* RuCp2 adsorbed on hydroxylated monoclinic HfO2(-111), with 2.3 terminal OH and 2.3 bridging OH per nm², coverage 0.76 per nm², intact: r2SCAN+rVV10 adsorption-induced deformation energy of the surface 0.12 eV, deformation energy of the adsorbate 0.02 eV, E_int between the deformed adsorbate and surface -0.96 eV, Ec^nl contribution to E_ads -0.48 eV
* dicobalt hexacarbonyl tert-butylacetylene adsorbed on hydroxylated monoclinic ZrO2(-111), with 4.5 bridging OH per nm², coverage 0.75 per nm², intact: r2SCAN+rVV10 (remark: at best metastable, as a reacted form is lower in r2SCAN+rVV10) adsorption-induced deformation energy of the surface 0.07 eV, deformation energy of the adsorbate 0.03 eV, E_int between the deformed adsorbate and surface -1.30 eV, Ec^nl contribution to E_ads -0.78 eV
* Hf(NEt2)4 adsorbed on α-cristobalite SiO2(101) with 4.9 single silanols per nm², coverage 0.61 per nm², intact: r2SCAN+rVV10 (remark: at best metastable, as a reacted form is lower in r2SCAN+rVV10) adsorption-induced deformation energy of the surface 0.29 eV, deformation energy of the adsorbate 0.27 eV, E_int between the deformed adsorbate and surface -1.72 eV, Ec^nl contribution to E_ads -0.78 eV
* AlMe3 adsorbed on Ru(0001), with a quarter layer of O in hcp hollows (2×2), coverage 0.99 per nm², intact: r2SCAN+rVV10 (remark: partly dissociated, with a bond stretched by over 18%; at best metastable, as a reacted form is lower in r2SCAN+rVV10) adsorption-induced deformation energy of the surface 0.52 eV, deformation energy of the adsorbate 3.54 eV, E_int between the deformed adsorbate and surface -5.88 eV, Ec^nl contribution to E_ads -0.63 eV
* CH4 adsorbed on θ-TaN(0001) whose next N layer is fully replaced by NH, coverage 1.12 per nm², intact: r2SCAN+rVV10 (remark: an idealized termination) adsorption-induced deformation energy of the surface 0.00 eV, deformation energy of the adsorbate 0.00 eV, E_int between the deformed adsorbate and surface -0.15 eV, Ec^nl contribution to E_ads -0.11 eV, change in zero-point vibrational energy on adsorption 0.03 eV, ω_max of the adsorbate (harmonic) 3143 1/cm
* HfCp2Me2 adsorbed on amorphous Al2O3 with 7.2 OH per nm², coverage 0.90 per nm², intact: r2SCAN+rVV10 (remark: one small patch, and a learned potential made the glass; the surface is metastable, as it has a lower form) adsorption-induced deformation energy of the surface 0.06 eV, deformation energy of the adsorbate 0.03 eV, E_int between the deformed adsorbate and surface -1.09 eV, Ec^nl contribution to E_ads -0.62 eV
* isobutane adsorbed on bare Cu(111), coverage 1.14 per nm², intact: r2SCAN+rVV10 adsorption-induced deformation energy of the surface 0.00 eV, deformation energy of the adsorbate 0.02 eV, E_int between the deformed adsorbate and surface -0.52 eV, Ec^nl contribution to E_ads -0.33 eV
* SiH3(NiPr2) on mono-F-terminated Si(100)-(2×1), both dimer atoms carrying one F each, coverage 0.85 per nm², intact: r2SCAN+rVV10 (remark: at best metastable, as a reacted form is lower in r2SCAN+rVV10) adsorption-induced deformation energy of the surface 0.04 eV, deformation energy of the adsorbate 0.03 eV, E_int between the deformed adsorbate and surface -0.63 eV, Ec^nl contribution to E_ads -0.34 eV
* atomic hydrogen adsorbed on the clean (110) facet of Nb, coverage 0.81 per nm²: r2SCAN+rVV10 adsorption-induced deformation energy of the surface 0.04 eV, E_int between the deformed adsorbate and surface -3.42 eV, Ec^nl contribution to E_ads -0.03 eV, change in zero-point vibrational energy on adsorption 0.18 eV, ω_max of the adsorbate (harmonic) 1006 1/cm
* atomic fluorine adsorbed on the clean (111) facet of Ag, coverage 0.87 per nm²: r2SCAN+rVV10 adsorption-induced deformation energy of the surface 0.08 eV, E_int between the deformed adsorbate and surface -3.86 eV, Ec^nl contribution to E_ads -0.09 eV, change in zero-point vibrational energy on adsorption 0.04 eV, ω_max of the adsorbate (harmonic) 313 1/cm
* HF adsorbed on bare TiC(100), coverage 0.82 per nm², intact: r2SCAN+rVV10 (remark: at best metastable, as a reacted form is lower in r2SCAN+rVV10) adsorption-induced deformation energy of the surface 0.04 eV, deformation energy of the adsorbate 0.12 eV, E_int between the deformed adsorbate and surface -0.72 eV, Ec^nl contribution to E_ads -0.09 eV, change in zero-point vibrational energy on adsorption 0.04 eV, ω_max of the adsorbate (harmonic) 2691 1/cm
* CH2/C54-TiSi2(001) adsorption system with a bare substrate, coverage 0.64 per nm², intact: r2SCAN+rVV10 (remark: the thin slab distorts; the surface is metastable, as it has a lower form) adsorption-induced deformation energy of the surface 0.21 eV, deformation energy of the adsorbate 0.51 eV, E_int between the deformed adsorbate and surface -5.26 eV, Ec^nl contribution to E_ads -0.14 eV, change in zero-point vibrational energy on adsorption 0.17 eV, ω_max of the adsorbate (harmonic) 2894 1/cm